Simulation summary

Calculations on the reaction Ni(EtCp)2(g) + 6 SiH2Cl2(g) → NiSi2(s) + 2 cyclo[C(CCH2)CHCHCHCH](g) + 4 SiHCl3(g) + 7 H2(g) with RPBE//rev-vdW-DF2 (remark: this method missed its lab check, putting depositions too far uphill) yield a ΔE_elec of reaction of 3.70 eV, a Gibbs free energy of reaction at 200 °C and 1 bar partial pressure of each gas of -0.56 eV, a Gibbs free energy of reaction at 300 °C and 1 bar partial pressure of each gas of -1.25 eV and a Gibbs free energy of reaction at 400 °C and 1 bar partial pressure of each gas of -1.96 eV.
Calculations on the etch step NF3(g) → F (on 1 Hf) + NF2 (on 1 Hf) (NF3 breaking its N-F bond) on HfO2(-111) (monoclinic phase, bare surface) (in-plane supercell area: 1.31 nm2) with r2SCAN+rVV10 yield a zero-point energy correction to the activation barrier, relative to the adsorbed state of -0.06 eV, a ZPE correction to the transition-state energy (vs. separated reactants) of -0.02 eV, a zero-point energy correction to the pre-reaction adsorption energy of 0.04 eV and a zero-point energy correction to the reaction energy, from separated reactants to product of 0.00 eV.
With ωB97M-V//ωB97X-D3(BJ), we obtain for gaseous GaCl3(NH3) (name: amminetrichlorogallium) an energy change of the cation on relaxation from the neutral geometry of -0.84 eV and an energy change of the anion on relaxation from the neutral geometry (anion consists of weakly bound fragments) of -0.76 eV.
With r2SCAN + T-matrix and Boltzmann transport, we obtain for a Mg dopant on an In site in InAs (indium arsenide) (-1 charge state, 1 × 10²⁰ defects per cm³, excluding phonon scattering by free carriers) (remark: this method missed its lab check on dopants that give free carriers; the defect's scattering is probably a little low; the change in the bonds probably reaches beyond the atoms calculated; the host's gap nearly or wholly closes in this functional) a lattice thermal conductivity κL at 300 K including only the force-constant perturbation of the defect of 20.2 W m-1 K-1.
Calculations on the reaction As2H4(g) + e⁻ → AsH2⁺(g) + AsH2(g) + 2e⁻ (parent molecule: diarsane) with PBE0-D3(BJ)//ωB97X-D3(BJ) yield a thermochemical reaction threshold ΔE(0 K) of 11.57 eV.
With PBEsol on HSE06 geometries, we obtain for a F dopant on an O site in theta-alumina (No. 12) (charge 0, spin 1/2, on the O site with 3 Al at a mean 1.79 Å, about Cs symmetry, nucleus: O with 3 Al at 1.75 to 1.87 Å, 1.75 Å from the atom with the most spin, mean of 2 alike) (remark: this charge is never the stable one) an isotropic ¹⁷O hyperfine constant A_iso of -71.0 MHz, an A_dip(¹⁷O) (A∥ = A_iso + 2A_dip) of -5.89 MHz, a CQ(¹⁷O) of 2.54 MHz and a Voronoi atomic spin population ρ of 0.050 electrons.
Calculations on an F atom (in CHF2; bonded to C; one of 2 alike) of reacted CF2 (turned into CHF2 (with H from the slab, on C)) on CH3-terminated amorphous SiO2 (4.1 Si-CH3 nm⁻²) (adsorbed at a surface density of 0.69 × 10¹⁴ per cm²) with HSE06 ΔSCF on r2SCAN+rVV10 geometries (remark: its lab check passed, but had no case like this; one small patch, and a learned potential made the glass; other products may be lower) yield a BE(F 1s) relative to E_vac of the surface prior to adsorption (single-line experimental calibration) of 691.88 eV.
With DFT (PBEsol), we obtain for cubic Ge (germanium) (No. 227) (tensile loading in the [211] direction, uniaxial stress state) (remark: not checked against measurements) an ε_eng at peak tensile stress of 20 %.
With r2SCAN on r2SCAN+rVV10 geometries, we obtain for an N atom (in C2H6N; bonded to 2 C, and to Si of the surface) of reacted SiMe2(NMe2)2 (split into C4H12NSi (on Ge and Si) and C2H6N (on Si)) on uncovered (100) face of Si0.5Ge0.5, reconstructed into asymmetric dimers with primitive (2×2) periodicity (adsorbed at a surface density of 0.82 × 10¹⁴ per cm²) (remark: one random arrangement of the alloy; other products may be lower) a N Bader charge (ground state) of -1.54 e, a QTAIM charge of N in the presence of the core hole, including the hole's charge of -1.35 e and an adsorbate Bader electron gain in the core-hole state (overstates charge transfer) of 0.19.
Calculations on Cu (Fm-3m) with DFT (r2SCAN) yield a clamped-ion B under isotropic strain of 162 GPa.
With DFT (r2SCAN), we obtain for a free-standing 1.18 nm diameter [111] nanowire of cubic Mo (molybdenum) (No. 229) (19 atoms/cell) a N_broken/N_bulk for bonds no longer than 3.28 Å in the ideal cut of 23 % and an undercoordinated atom fraction (as cut, before relaxation) of 63 %.
With B3LYP-D4/C-PCM with no outer waters, we obtain for [InCl2(H2O)4]⁺ in aqueous solution (octahedral, S = 0) a maximum harmonic frequency ω_max of 3799 cm⁻¹.
Calculations on an O atom (neighbours Ga at 1.88 Å (which has 4 O), Zn at 1.94 Å (4 O), In at 2.13 Å (5 O), In at 2.39 Å (6 O)) in amorphous In-Ga-Zn-O (In:Ga:Zn = 3:1:2) (defect-free quenched configuration #5) with LAK ΔSCF on r2SCAN geometries (remark: not checked against measurements; a learned potential made the glass) yield an O 1s core-level binding energy shift relative to the O average in the defect-free film of 0.16 eV.
Calculations on the intermediate in the aqueous cleavage of the Si-O bond of Si(OH)2-O in the ring Si(OH)2O(Si(OH)2O) (a cluster model of strained SiO2) by OH⁻ (3 further explicit waters, etchant at 1 mol/L, associative path; at this point: adduct) with ωB97M-V/SMD//B3LYP-D4 yield a Si–O(leaving group) Wiberg bond index of 0.40, an IAO partial charge of the central Si of 1.88 e and a charge of the departing O atom in the intrinsic atomic orbital basis of -1.05 e.
With HSE06 on r2SCAN geometries, we obtain for an O atom (bonded to 1 In and 2 Ga; 2.98 Å from the defect) at interstitial H (charge -1; as H on metal; nearest metals Ga at 1.5 Å, Ga at 2.2 Å, Ga at 2.8 Å, Ga at 3.1 Å and Ga at 3.7 Å) in amorphous In-Ga oxide (In:Ga = 1:2) (remark: such values missed their lab check; a learned potential made the glass; usually not the lowest form at this charge; includes a lasting rearrangement of the glass) a NQCC C_Q for ¹⁷O of 4.21 MHz.
With rev-vdW-DF2, we obtain for a ruthenium film strained to the in-plane lattice constant of fcc Co(100) (remark: the same calculation in r2SCAN+rVV10 missed its lab check on wetting) a formation energy per atom of monolayer 1 relative to the unstrained bulk metal (negative = wetting) of 0.49 eV, a layer-resolved formation energy per atom, ML 2, relative to unstrained bulk metal of 0.62 eV, a layer-resolved formation energy per atom, ML 3, relative to unstrained bulk metal of 0.47 eV, a change in surface free energy from the first ML at 0 K, with the metal chemical potential set to the bulk metal of 1.29 J/m2, a per-atom atomization energy of the first adsorbed monolayer, to free atoms and the bare substrate of 6.67 eV and an E_buried − E_overlayer per film atom, for the first monolayer under the top substrate layer of 0.18 eV.
Calculations on the gas-phase dissociative ionization e⁻ + disilazane → NSi2H6 + H⁺ + 2 e⁻ with B2GP-PLYP-D3(BJ)//ωB97X-D3(BJ) (remark: not checked against measurements) yield a thermochemical reaction threshold ΔE(0 K) of 18.20 eV.
With r2SCAN-D4//ωB97X-D3(BJ), we obtain for the gas-phase dissociation APTES → CH3CH2OSi(CH2CH2)(OCH2CH3)2 + CH2NH2 (parent molecule: (3-aminopropyl)triethoxysilane) (remark: not checked against measurements) a BDE at 0 K of 2.99 eV.
With ωB97X-D3(BJ), we obtain for gaseous RhOCl2⁺ (triplet, cation of: dichlorooxorhodium) (remark: a ground state's spin is unsure) a r(Rh-O) of 1.625 Å, a rhodium–chlorine distance (centre to ligand) of 2.109 Å, a Cl–Rh–Cl angle of 119 ° and a chlorine–rhodium–oxygen angle of 121 °.
Calculations on the reaction Cu(hfac)2(g) + 6 Al(CH3)2Cl(g) → CuAl(s) + 2 Al(hfac)(CH3)2(g) + 3 Al(CH3)Cl2(g) + 5 CH3(g) (hfac: hexafluoroacetylacetonate) with ωB97M-V with measured sublimation enthalpies and rev-vdW-DF2's formation energy of the solid (remark: this method missed its lab check) yield a reaction enthalpy ΔH at T = 298 K of 4.09 eV.
With PBEsol with a finer k-mesh on r2SCAN+rVV10 geometries, we obtain for an orthorhombic (Pca2_1) Hf0.5Zr0.5O2(001) ferroelectric capacitor with Mo(110) electrodes at zero bias (8 cation planes thick, ordered alloy, bcc Mo strained to fit the film, abrupt single-domain model, polarization counted from cubic fluorite, with Nb in place of all the outermost cations and 1/2 O added for each outermost cation at its top interface, at the bottom electrode) (remark: the same calculation in r2SCAN+rVV10 missed its lab check; includes any change in the interface's bonding) a change in electron Schottky barrier height on polarization reversal (P away from minus toward the electrode) of 0.18 eV.
With a collision-limit estimate on CCSD(T)//PBE0-D3(BJ), we obtain for the gas-phase reaction CH3 → CH2 + H (remark: not checked against measurements) a log10 of the upper limit to the high-pressure-limit rate constant (s⁻¹) at 200 °C of -34.1, a log10 of the upper limit to the high-pressure-limit rate constant (s⁻¹) at 300 °C of -25.2 and a log10 of the upper limit to the high-pressure-limit rate constant (s⁻¹) at 400 °C of -19.0.
With HSE06-D3(BJ)//r2SCAN+rVV10, we obtain for the reaction O-H* + B2H6 → O-BH2* + BH3* + H2 (with further changes of bonds) on amorphous Si2N2O with 1.7 NH2, 3.4 OH and 3.4 NH per nm² (1.18 nm² cell) (remark: not checked against measurements; its edge-sharing tetrahedra may be unusually reactive; one patch of a glass that a learned potential made; other bonds change too; the gaseous product is hardly bound there; the slab has a lower form) a reaction energy from the separated reactants to the adsorbed products of -0.15 eV.
With scalar-relativistic LDA, we obtain for an isolated Si⁰–Y⁰ atom pair (most stable electronic state found, E = 0 for the dissociated atoms) (remark: not checked against measurements) a V(r = 1.1 Å) of 72.23 eV, a V(r = 1.2 Å) of 46.81 eV, a V(r = 1.3 Å) of 29.74 eV, a V(r = 1.4 Å) of 18.64 eV, a V(r = 1.5 Å) of 11.39 eV and a V(r = 1.6 Å) of 6.599 eV.
With hybrid DFT (HSE06), we obtain for an O vacancy holding one H in amorphous In-Ga oxide (In:Ga = 1:5) (mean over 11 sites with 3 Ga around the site) (remark: a learned potential made the glass; not checked against measurements) a lowest barrier for a single H hop between metal atoms, charge state +1 of 1.33 eV and a lowest single-hop barrier from metal-bound H to hydroxyl, charge state +1 of 1.29 eV.
Calculations on the reaction Ru(EtCp)(dmpd) → C14H19Ru* + H* (by C-H scission; Ru(EtCp)(dmpd) = (2,4-dimethylpentadienyl)(ethylcyclopentadienyl)ruthenium) on Cu2O(100) with bridging OH at an areal density of 5.6/nm², standing in for copper's native oxide (1.43 nm² periodic slab model) with r2SCAN+rVV10 (remark: not checked against measurements) yield a reaction energy from the separated reactants to the adsorbed products of -0.05 eV.
Calculations on tetragonal (P42/nmc) ZrO2 with Ge on 18.8% of the cation sites (stress-free, one quasi-random Zr26Ge6O64 cell) with r2SCAN+rVV10 yield an average volume per cation of 33.03 Å^3.
Calculations on CaAgBi (P63/mmc) (r2SCAN structure) with LAK (remark: without dispersion, so weakly bound layers or chains may lie too far apart; its Fermi surface is small, so slight doping could change this greatly) yield a ρλ along the a axis at constant λ of 438 ×10⁻¹⁶ Ω m², a product of bulk resistivity and electron mean free path for current along c, with constant mean free path of 1250 ×10⁻¹⁶ Ω m² and a ρλ product (constant mean free path, from the direction-averaged conductivity) of 559 ×10⁻¹⁶ Ω m².
With rev-vdW-DF2, we obtain for P on B's site in free-standing monolayer h-BN (remark: depends on the cell's size; a lower bound, as the guest's own compounds aren't counted; not checked against measurements) a formation energy for q = 0, B-rich, with μ_P set by black P of 2.95 eV and a formation energy for q = 0, N-rich, with μ_P set by black P of 0.40 eV.
With PBE0-D3(BJ)/SMD//B3LYP-D4, we obtain for GaCl2(H2O)–SbH2 + H2O (aqueous Ga–Sb cleavage, GaSb cluster model) (microsolvated by 3 additional waters, hydrolysis in pure water) (remark: this method missed its lab check; includes the metal's uptake of water; the metal may hold too few waters) a ΔG of the reactant complex vs. separated reactants (25 °C) of -10.1 kJ mol⁻¹, a ΔG‡ of the first step (H transfer) measured from the separated reactants at 25 °C of 78.9 kJ mol⁻¹, a G_INT − ΣG(isolated reactants) at 25 °C for the intact-bond intermediate with nothing new on the metal apart from water of 58.6 kJ mol⁻¹, a free energy of the second transition state (Ga–Sb bond breaking) relative to the isolated reactants at 25 °C of 71.4 kJ mol⁻¹ and a product-complex free energy at 25 °C, referenced to the free reactants of 16.2 kJ mol⁻¹.
Calculations on the second transition state in the aqueous cleavage of the Si-H bond of Si(GeH3)3-H (a cluster model of SiGe) by OH⁻ (3 further explicit waters, etchant at 1 mol/L, associative path; at this point: Si-H breaks) with B3LYP-D4/C-PCM yield an internuclear distance of the scissile Si–H bond to the leaving group of 2.334 Å and an imaginary frequency (absolute value) of 231 cm⁻¹.
Calculations on gaseous AsOF (name: fluorooxoarsenic) with ωB97M-V//ωB97X-D3(BJ) yield an energy change of the cation on relaxation from the neutral geometry of -0.37 eV and an anion energy change on optimisation from the neutral molecule's geometry of -0.23 eV.